Formula; Functional; Remark; Result
R-3m LaCuO2(01-12) on F-43m InAs(100); r²SCAN+rVV10 with HSE06 band edges; -; "valence offset (film less substrate) -1.63 eV; conduction offset (film less substrate) 1.90 eV"
Pd3B/InP (001) Schottky contact; DFT-r2SCAN; -; interface energy 0.30 J/m²
Y3Ge4 (001) [Cmcm] deposited on MgO2H2 (0001) [P-3m1]; r²SCAN+rVV10; this method failed a lab check: work of separation; work of separation 0.76 J/m²
VSi2/Si (111) Schottky contact, with segregated Pt; DFT-r2SCAN; -; interface energy 1.14 J/m²